Calculated properties

At the GGA-PBEsol level, a 2D sheet of NiCl$_{2}$ (strained +2.4% along both in-plane axes) shows an average nearest-neighbour interatomic distance of 2.378 Å, a thickness between the outermost atoms of 2.514 Å, a minimum first-shell distance around Ni of 2.378 Å and a largest Ni–ligand distance in the first coordination shell of 2.378 Å.

At the GGA-PBEsol level, a sheet of TiSSe shows an average nearest-neighbour interatomic distance of 2.459 Å, a thickness between the outermost atoms of 3.109 Å, a unit cell dimension a of 3.361 Å and a mean Ti-site bond distance (CN = 6) of 2.489 Å.

According to r²SCAN, a 2D sheet of Sb$_{2}$Se$_{2}$Te (uniaxially strained in-plane by +2.25%, normal to a shortest lattice vector, remaining dimensions unchanged) has an average nearest-neighbour interatomic distance of 2.881 Å, a thickness between the outermost atoms of 7.056 Å, a minimum first-shell distance around Sb of 2.811 Å and a largest Sb–ligand distance in the first coordination shell of 3.170 Å.

At the GGA-PBE level, Ta5NbN6 (Cm) (-3% uniaxial strain along [010], other dimensions held) shows an average nearest-neighbour interatomic distance of 2.080 Å, a minimum first-shell distance around N of 2.047 Å and a largest N–ligand distance in the first coordination shell of 2.158 Å.

According to GGA-PBEsol, tetragonal AgNi (#123) (under uniaxial strain of +2.4% in the [001] direction, other dimensions fixed) has an average nearest-neighbour interatomic distance of 2.688 Å, a minimum first-shell distance around Ni of 2.688 Å and a largest Ni–ligand distance in the first coordination shell of 2.695 Å.

According to GGA-PBEsol, tetragonal ordered SnTe$_{0.5}$S$_{0.5}$ (#123) (in the Pb$_{2}$TeS lattice) has an average nearest-neighbour interatomic distance of 3.103 Å and a mean Sn-site bond distance (CN = 6) of 3.104 Å.

At the r²SCAN level, tetragonal TiGeO$_{4}$ (#113) (-2.25% (001) biaxial strain, out-of-plane dimension fixed) shows an average nearest-neighbour interatomic distance of 1.877 Å, a minimum first-shell distance around Ti of 1.913 Å and a largest Ti–ligand distance in the first coordination shell of 1.947 Å.

At the rev-vdW-DF2 level, orthorhombic NbW2ReS8 (#25) (uniaxial ε_[001] = +1.6%, ε⊥ = 0) shows an average nearest-neighbour interatomic distance of 2.418 Å, a minimum first-shell distance around Re of 2.406 Å and a largest Re–ligand distance in the first coordination shell of 2.408 Å.

According to GGA-PBEsol, orthorhombic Mg$_{3}$Ti$_{2}$O$_{7}$ (#36) (+2.4% (001) biaxial strain, out-of-plane dimension fixed) has an average nearest-neighbour interatomic distance of 1.949 Å, a minimum first-shell distance around Ti of 1.891 Å and a largest Ti–ligand distance in the first coordination shell of 2.079 Å.

At the PBE+D3(BJ) level, In4Se3S (P3m1) shows an average nearest-neighbour interatomic distance of 2.624 Å, a unit cell dimension a of 3.986 Å and a mean In-site bond distance (CN = 4) of 2.664 Å.

At the GGA-PBEsol level, tetragonal HfZrGe$_{2}$O$_{8}$ (#82) (under uniaxial strain of -4.5% in the [001] direction, other dimensions fixed) shows an average nearest-neighbour interatomic distance of 1.827 Å, a minimum first-shell distance around Zr of 2.134 Å and a largest Zr–ligand distance in the first coordination shell of 2.182 Å.

At the GGA-PBEsol level, Bi2Se (P-3m1) (+2.4% biaxial strain in the (10-10) plane, other dimensions held) shows an average nearest-neighbour interatomic distance of 3.023 Å, a minimum first-shell distance around Se of 2.936 Å and a largest Se–ligand distance in the first coordination shell of 3.321 Å.

At the r²SCAN level, tetragonal Sr$_{2}$AlBiO$_{6}$ (#123) (in the Sr$_{2}$AlTaO$_{6}$ lattice) shows an average nearest-neighbour interatomic distance of 2.062 Å and a mean Bi-site bond distance (CN = 6) of 1.986 Å.

At the GGA-PBEsol level, SrAl2ZrO6 (R32) (on the lattice of BaAl2ZrO6) shows an average nearest-neighbour interatomic distance of 1.991 Å and a mean Sr-site bond distance (CN = 12) of 2.709 Å.

At the rev-vdW-DF2 level, trigonal WMo$_{2}$Se$_{6}$ (#156) (in the WMo$_{2}$S$_{6}$ lattice) shows an average nearest-neighbour interatomic distance of 2.504 Å and a mean Se-site bond distance (CN = 3) of 2.504 Å.

According to GGA-PBEsol, a 2D sheet of W$_{2}$VS$_{4}$Se$_{2}$ has an average nearest-neighbour interatomic distance of 2.392 Å, a thickness between the outermost atoms of 3.267 Å, a unit cell dimension a of 3.192 Å, a b lattice parameter of 16.62 Å and a mean W-site bond distance (CN = 6) of 2.436 Å.